| crystal | space group | system | theory | remark | result |
|---|---|---|---|---|---|
| GaN(0001), with OH on three in four of the top Ga atoms and H2O on the rest | - | surface O atom (bonded to H and Ga, and to In of the adsorbate; donating an H bond to O; level with the adsorbate-free surface's top heavy atom; one of 2 alike) beside the adsorbed product of the step O-H* + InMe3 → O-InMe2* + CH4, coverage 0.95 per nm² | r2SCAN on r2SCAN+rVV10 geometries | the slab has an unscreened polarization field; the surface is metastable, as it has a lower form; the product may have lower forms | Bader charge on O in the ground state -1.32 e; Bader atomic charge q(O) in the core-hole final state, hole charge counted -0.82 e; full span of initial-state O 1s XPS shifts within the set of like atoms (highest − lowest) 0.06 eV |
| monoclinic HfO2 | - | Ca-vacancy pair (Ca_Hf–V_O), charge 0, on the O site with 3 Hf at 2.04 to 2.14 Å, atom: O with 2 Hf at 1.97 to 2.06 Å and 1 Ca at 2.19 Å, 2.2 Å from the defect | r²SCAN | - | ground-state Bader charge of O -1.29 e; O Bader charge variation ΔQ with respect to the perfect lattice 0.00 e |
| bare (110)-oriented tantalum surface | - | O atom (bonded to C, and to 3 Ta of the surface) of intact adsorbed HCOOH, adsorption density 0.81 nm⁻² | r2SCAN on r2SCAN+rVV10 geometries | - | Bader charge on O in the ground state -1.25 e; Bader atomic charge q(O) in the core-hole final state, hole charge counted -0.79 e; Bader electrons gained by the adsorbate upon core-hole creation (overestimates the charge transfer) 0.56 |
| hydroxylated anatase TiO2(001) at a terminal OH coverage of 4.7 nm⁻² | - | surface O atom (bonded to Ti, and to Al of the adsorbate; 0.1 Å below the adsorbate-free surface's top heavy atom) beside the adsorbed product of the step O-H* + AlMe2(OiPr) → O-AlMe(OiPr)* + CH4, adsorption density 0.78 nm⁻² | r2SCAN on r2SCAN+rVV10 geometries | the real surface's full reconstruction is left out; the product may have lower forms | Bader charge on O in the ground state -1.25 e; Bader atomic charge q(O) in the core-hole final state, hole charge counted -0.76 e |
| α-quartz GeO2 | P3121 | Hf on Ge's site next to a vacancy of Ge, charge 0 | r²SCAN | - | q_Bader(O) for one atom at 3.4 Å from the defect center (2nd highest in value of 3 site types there) -0.62 e; q_Bader(O) for one atom at 3.4 Å from the defect center (maximum over the 3 site types there) -0.55 e; QTAIM charge of a single O atom 3.5 Å away from the defect centre -1.27 e; QTAIM charge of a single O atom 3.6 Å away from the defect centre -1.27 e; QTAIM charge of a single Ge atom 3.7 Å away from the defect centre 2.48 e; QTAIM charge of a single O atom 4.0 Å away from the defect centre -1.29 e |
| ordered Hf0.5Zr0.5O2 | Pc | Ta-Y pair (Ta_Hf–Y_Zr), 0 charge state, polar o-phase, Hf and Zr ordered on alternate (001) planes | r²SCAN | - | mean QTAIM charge q(O) of 2 atoms 3.1 Å from the centre of the defect -1.34 e; QTAIM charge of a single O atom 3.3 Å away from the defect centre -1.33 e; QTAIM charge of a single O atom 3.5 Å away from the defect centre -1.34 e; QTAIM charge of a single O atom 3.7 Å away from the defect centre -1.33 e; mean QTAIM charge q(O) of 2 atoms 3.8 Å from the centre of the defect -1.33 e; QTAIM charge of a single O atom 4.1 Å away from the defect centre -1.35 e |
| (2×1)-reconstructed Ge(100) surface with one Ge–OH and one Ge–H per dimer, all Ge–OH on the same side of the row | - | surface O atom (bonded to 2 H; donating an H bond to Cl, donating an H bond to O; 0.4 Å below the adsorbate-free surface's top heavy atom) beside reacted HCl (split into Cl (on Ge) and H2O (with OH from the slab, with no bond to the surface)), adsorption density 0.78 nm⁻² | r2SCAN on r2SCAN+rVV10 geometries | other products may be lower | Bader charge on O in the ground state -1.32 e; Bader atomic charge q(O) in the core-hole final state, hole charge counted -1.03 e |
| antiferrodistortive TiSrO3 | - | Al-Mg pair (Al_Ti–Mg_Ti), q = -1 | r²SCAN | - | net Bader charge of one oxygen atom located 2.8 Å from the center of the defect, for the higher-valued of 2 kinds of site there -1.36 e; QTAIM charge of a single Sr atom 3.0 Å away from the defect centre 1.62 e; QTAIM charge of a single O atom 3.0 Å away from the defect centre -1.33 e; QTAIM charge of a single O atom 3.9 Å away from the defect centre -1.47 e; QTAIM charge of a single O atom 4.1 Å away from the defect centre -1.35 e; QTAIM charge of a single Ti atom 4.4 Å away from the defect centre 2.28 e |